Mg$_3$Zn$_3$S$_2$Te$_3$Se (No. 8), +2% uniaxial strain along [010] / GAM / atomic volume 28.3 Å3/atom